According to DFT-HSE06, vacancy-ordered double perovskite Rb2PtBr6 in Fm-3m has a calculated direct gap Eg^dir of 2.23 eV.

According to DFT-r2SCAN, SeO2 in P212121 has a calculated band gap Eg of 3.47 eV.

Measurements on Pb(SCN)2 (C2/c) find a formation enthalpy of 115.06 kJ/mol. At the r2SCAN+rVV10 level, lead dithiocyanate (Pb(SCN)2) in #12 shows a heat of formation of 0.11 eV per atom.

According to DFT-r2SCAN, BaSb2Te2S2 in P21/m has a heat of formation of -0.84 eV per atom.

At the r2SCAN+rVV10 level, K2NiCl6 in #225 shows a mass per unit volume of 2.75 g cm⁻³, a ΔE vs. competing phases of -29 meV atom⁻¹ and an E_coh of 3.10 eV per atom.

At the DFT-r2SCAN level, Li15Cu8Si8 in R-3m shows a median-to-maximum ratio of the plasma frequencies along the three principal axes of 1.

At the DFT-r2SCAN level, Y2AgCd in #123 shows a mass per unit volume of 6.62 g cm⁻³, a ΔE vs. competing phases of 5 meV atom⁻¹, an E_coh of 3.40 eV per atom and a total density of states (TDOS) at EF of 0.73 per eV per atom.

At the DFT-r2SCAN level, calcia (CaO) shows a net magnetization of 0.00 μB per atom.

At the DFT-r2SCAN level, LiBiO2 in #49 shows an electron effective mass for density of states calculations of 0.70 m0, a m*e along the lightest axis of 0.18 m0, an effective electron mass mn* in the direction of largest mass of 1.95 m0, an energy of the next band above the CBM at the same k-point, relative to the CBM of 0.20 eV, a hole density-of-states effective mass of 2.38 m0 and a smallest principal effective mass of holes of 0.47 m0.

According to DFT-r2SCAN, Tc3C in #166 has a heat of formation of 0.07 eV per atom.

At the rev-vdW-DF2 level, NbMoTe2Se2 in #187 shows a mass per unit volume of 7.20 g cm⁻³, a ΔE vs. competing phases of 2 meV atom⁻¹ and a total density of states (TDOS) at EF of 0.52 per eV per atom.

At the r2SCAN+rVV10 with independent particles and HSE06's gap, where absorption reaches 1 per μm level, SiClF2 in P-1 (remark: by direct transitions alone, 0.20 eV above the indirect gap) shows an E(α = 1 μm⁻¹) of 2.88 eV.

At the r2SCAN+rVV10 level, Na3LuF6 in R3 shows a mass per unit volume of 4.29 g cm⁻³, a ΔE vs. competing phases of 54 meV atom⁻¹ and an E_coh of 4.87 eV per atom.

According to DFT-r2SCAN, Na2Zn3SiAs4 in Pm has a cell volume per atom of 21.2 Å³/atom.

According to DFT-r2SCAN, tribasic sodium phosphate (Na3PO4) in #62 has a net magnetization of 0.00 μB per atom.

According to DFT-r2SCAN, RuCuBe2 in #123 has a heat of formation of -0.19 eV per atom.

According to phonons alone in r2SCAN, at 300 K, NiBe2Zn in #225 has an electron MFP at 300 K from r²SCAN of 10.8 nm.

According to a sum over the Fermi surface (r2SCAN on LDA's structure, without spin-orbit coupling), TaS2 in P63/mmc has a worst-axis ρλ product of 58.7 10⁻¹⁶ Ω m² and a net transport spin polarization along the majority-spin direction of 0.0 %.

At the DD-r2SCANH with spin-orbit coupling level, SrSn3F8 in #99 shows a smallest vertical gap relative to the band gap Eg, both from DD-r2SCANH of 0.00 eV.

At the DFT-r2SCAN level, Sc2Zr2MoTc7 in #160 shows a cell volume per atom of 17.1 Å³/atom.

At the DFT-r2SCAN level, NaSiPS in I212121 shows a heat of formation of -0.68 eV per atom.

At the TASK level, WPO4N in #26 shows a TASK-calculated energy separation between the lowest direct gap and the fundamental gap of 0.06 eV.

According to DFT-r2SCAN, NbZn2Ga in #131 has a ρ(300 K) of 7.0 uOhm cm.

At the DFT-HSE06 level, CaHgBr4 in #12 shows a calculated direct gap Eg^dir of 3.04 eV.